Calculations on Au2InAlTe4 (I-42m) with GGA-PBEsol yield a volume of 31.1 Å³ per atom.
With rMS-RPBEl, we obtain for the (11-20) surface plane of CaSnTeO6 (P312, trigonal) (10.6 Å thick layer) a calculated smallest direct gap of 2.058 eV.
With GGA-PBEsol, we obtain for a Ti atom occupying a W lattice site (TiW) in NbWMn4 (F-43m, cubic) (1-in-4 replacement) a lattice constant a of 6.675 Å, a mean distance from the doped site to its 16 nearest neighbours of 2.802 Å and a change in volume per atom of 0.226 %.
With WC, we obtain for K2RbTlCd2Si2S8 (P222, orthorhombic) a hole mass (harmonic mean over directions) of 1.762 m_e.
With r²SCAN, we obtain for a neutral H interstitial (H_i) in CsNiBr3 (P63/mmc, hexagonal) (30-atom cell, μi = μi(pure element)) a defect formation energy of 1.08 eV.
Calculations on Al5PNAsSb2 (Cm, monoclinic) with SevenNet-0 (machine-learned potential) yield a bulk modulus of 68 GPa.
With r²SCAN, we obtain for CoPt5 (P-62m, hexagonal) a largest spin moment on one atom of 2.377 μB.
Calculations on MnPdNiGa (I-4m2, tetragonal) with HISS yield a calculated band gap of 0.00 eV.
Calculations on S substituting for Sb in InSb (P3m1) (1 in 18) with GGA-PBEsol (remark: doubtful) yield a substitution energy of -0.34 eV.
With BEEF-vdW, we obtain for P substituting for O (site 2 of 8) in Hf3ZrO8 (Pm) (1 in 16) (remark: doubtful: it includes the strain energy of another functional's geometry) a substitution energy of 7.81 eV.
With r²SCAN, we obtain for the (010) surface plane of SrI2-type EuI2 (14.8 Å thick layer) a net moment of 2.33 μB per atom.
With GGA-PBEsol, we obtain for the (10-10) surface plane of MgAu2Ga (P63/mmc, hexagonal) (7.6 Å thick layer) (remark: doubtful) a density of states within about 0.2 eV of the Fermi level of 0.349 states/eV per atom.